DFT results

## Mo1 O8 Si1 Y2 (space group I4̄, #82)
r²SCAN results
remark: doubtful
directional harmonic mean hole mass ⟨1/m_h*⟩⁻¹: 4.119 m_e